Within B1WC, InGaSe3 [Cc, #9] is found to have a theoretical electronic band gap of 1.73 eV.

Within mBEEF, chalcopyrite copper aluminum sulfide (+3% strain along the [001] axis, no transverse cell relaxation) is found to have an elastic strain energy of 3.894 meV per atom and an applied uniaxial stress (σ > 0 for tension) of 3.059 GPa.

ordered Zn0.25Cd0.5Hg0.25S [P-42m, #111] was studied in Stillinger-Weber (force field), where its B0 equals 66 GPa.

Within r²SCAN, NaAlPb2O6 [R3, #146] is found to have an E_f of -1.68 eV per atom.

CaMoSe4 [I41/a, #88] was studied in MN12-SX, where its theoretical electronic band gap equals 0.90 eV.

YZrCu2 [Fm-3m, #225] was studied in rev-vdW-DF2 (remark: doubtful), where its magnetic moment per atom equals 0.00 μ_B/atom.

BaPb3F8 [Pm-3m, #221] was studied in SCAN (remark: doubtful: it includes the strain energy of another functional's geometry), where its E_f equals -2.98 eV per atom.

Sn2TiSe6 [C2/m, #12] was studied in rVV10, where its density equals 5.449 g/cm^3, its mean distance to the closest neighbouring atom equals 2.682 Å, its lattice parameter a equals 13.53 Å, its cell length b equals 3.830 Å, its c-axis length equals 9.131 Å and its cell angle beta (conventional cell) equals 102.0 deg.

Zr2SnPtS8 [P3m1] was studied in r2SCAN0, where its theoretical Eg (direct) equals 2.865 eV.

Within HISS, MgSc2ZrO6 [R3, #146] is found to have a theoretical Eg (direct) of 7.090 eV.

cadmium orthosilicate (Cd2SiO4) [I-42m, #121] was studied in r²SCAN, where its density equals 4.913 g/cm^3, its mean distance to the closest neighbouring atom equals 1.792 Å, its lattice parameter a equals 5.280 Å, its c-axis length equals 7.686 Å and its average distance from the O site to its first coordination shell equals 1.634 Å.

Within LDA, 2H-TaTe2 [P63/mmc] (remark: doubtful: it includes the strain energy of another functional's geometry) is found to have an E_f of -0.30 eV per atom.